crystal, space group, case, theory, remark, result
ferroelectric orthorhombic hafnia, -, "Al-for-Hf substitution adjacent to H at an interstitial site, in its lowest form at each charge", DD-r2SCAN, not checked against measurements, lowest eigenvalue of the elastic dipole tensor in charge state 0 (positive for lattice expansion) -9.8 eV; middle principal value of the elastic dipole tensor Pij at q = 0 (positive = expands the crystal) -3.7 eV; largest principal value of the elastic dipole tensor in charge state 0 (positive for lattice expansion) 7.6 eV
diamond cubic Si, Fd-3m, "Ga on Si's site next to interstitial H, in its lowest form at each charge", DD-r2SCAN, -, lowest eigenvalue of the elastic dipole tensor in charge state 0 (positive for lattice expansion) 5.9 eV; middle principal value of the elastic dipole tensor Pij at q = 0 (positive = expands the crystal) 6.2 eV; largest principal value of the elastic dipole tensor in charge state 0 (positive for lattice expansion) 9.0 eV
theta-Al2O3, C2/m, "vacancy of O next to a vacancy of O, in its lowest form at each charge", DD-r2SCAN, the supercell may bias an open shell's anisotropy; not checked against measurements, "lowest principal value of the elastic dipole tensor for q = -1, EF = E_VBM (positive = expansive) -6.7 eV; second-largest principal value of the elastic dipole tensor Pij at q = -1 with the Fermi level at the valence band edge (positive sign for expansion) -1.5 eV; highest elastic dipole principal value for the defect with charge -1, Fermi level at the top of the valence band (expansion positive) 2.4 eV"
InGaZnO4 (IGZO), P2/m, "gallium–oxygen divacancy, with its cations ordered, in its lowest form at each charge", DD-r2SCAN, not checked against measurements, "lowest principal value of the elastic dipole tensor for q = -1, EF = E_VBM (positive = expansive) -1.5 eV; second-largest principal value of the elastic dipole tensor Pij at q = -1 with the Fermi level at the valence band edge (positive sign for expansion) 7.8 eV; highest elastic dipole principal value for the defect with charge -1, Fermi level at the top of the valence band (expansion positive) 9.3 eV"